DFT results

gaseous Ti(C11H23N2)2Cl2 (C11H23N2 has SMILES CCCCC(=NC(C)C)[N-]C(C)C), from the crystal with space group Pccn, 4 formula units per primitive cell; r2SCAN on an unrelaxed geometry taken from a crystal; energy of the S = 1 state relative to the S = 0 state: 211 kJ/mol
gaseous Mo(C5H4tBu)2Cl2, from the crystal with space group P21; r2SCAN on an unrelaxed geometry taken from a crystal; energy of the S = 1 state relative to the S = 0 state: 120 kJ/mol
gaseous Co2Sn2(Me)6(C2)(CO)6 (C2 has SMILES [C-]#[C-]), from the crystal with space group P-1, 2 formula units per primitive cell; r2SCAN on an unrelaxed geometry taken from a crystal; energy of the S = 1 state relative to the S = 0 state: 157 kJ/mol; energy of the S = 2 state relative to the S = 0 state: 472 kJ/mol; energy of the S = 3 state relative to the S = 0 state: 770 kJ/mol; energy of the S = 4 state relative to the S = 0 state: 1134 kJ/mol; energy of the S = 5 state relative to the S = 0 state: 1497 kJ/mol
gaseous Y(C5HMe4)3 (C5HMe4 has SMILES Cc1c(C)c(C)[cH-]c1C), from the crystal with space group R-3, 2 formula units per primitive cell; r2SCAN on an unrelaxed geometry taken from a crystal; energy of the S = 1 state relative to the S = 0 state: 210 kJ/mol
gaseous Ta(acac)(OEt)4, from the crystal with space group P21/c, 4 formula units per primitive cell; r2SCAN on an unrelaxed geometry taken from a crystal; energy of the S = 1 state relative to the S = 0 state: 224 kJ/mol
gaseous Rh2(C14H18)(CO)4 (C14H18 has SMILES CC1=C(C)C2=C(C)C(C)=C(C)C2=C1C), from the crystal with space group P21/c, 4 formula units per primitive cell; r2SCAN on an unrelaxed geometry taken from a crystal; energy of the S = 1 state relative to the S = 0 state: 197 kJ/mol; energy of the S = 2 state relative to the S = 0 state: 501 kJ/mol; energy of the S = 3 state relative to the S = 0 state: 846 kJ/mol
gaseous Ti(C8H9)(C7H7) (C8H9 has SMILES C=CCc1ccc[cH-]1, C7H7 has SMILES C1=CC=C[CH-]C=C1), from the crystal with space group P21/c, 4 formula units per primitive cell, hypothetical packing copied from the Zr analogue, an ordered model of a disordered crystal; r2SCAN on geometries relaxed in each spin; energy of the S = 1 state relative to the S = 0 state: 101 kJ/mol
gaseous Ti(C5H4SiMe3)(C7H7) (C5H4SiMe3 has SMILES C[Si](C)(C)c1cc[cH-]c1, C7H7 has SMILES C1=CC=C[CH-]C=C1), from the crystal with space group P21/c, 4 formula units per primitive cell, hypothetical packing copied from the Zr analogue; r2SCAN on geometries relaxed in each spin; energy of the S = 1 state relative to the S = 0 state: 102 kJ/mol
gaseous Ti(C5Me5)(C6H13N2)(Me)2 (C6H13N2 has SMILES CCN=C(C)[N-]CC), from the crystal with space group P212121, 4 formula units per primitive cell, hypothetical packing copied from the Hf analogue; r2SCAN on an unrelaxed geometry taken from a crystal; energy of the S = 1 state relative to the S = 0 state: 200 kJ/mol
gaseous Ru3(CO)10(NO)2, from the crystal with space group P21/c, 4 formula units per primitive cell; r2SCAN on an unrelaxed geometry taken from a crystal; energy of the S = 1 state relative to the S = 0 state: 91 kJ/mol; energy of the S = 3 state relative to the S = 0 state: 534 kJ/mol
gaseous Ti(C7H7)(C5H5) (C7H7 has SMILES C1=CC=C[CH-]C=C1), from the crystal with space group Pnma, 4 formula units per primitive cell, hypothetical packing copied from the Zr analogue; r2SCAN on geometries relaxed in each spin; energy of the S = 1 state relative to the S = 0 state: 102 kJ/mol
gaseous Zr(C13H15)(C7H7) (C13H15 has SMILES CC(C)(C)[c-]1ccc2ccccc21, C7H7 has SMILES C1=CC=C[CH-]C=C1), from the crystal with space group P21/c, 4 formula units per primitive cell; r2SCAN on an unrelaxed geometry taken from a crystal; energy of the S = 1 state relative to the S = 0 state: 173 kJ/mol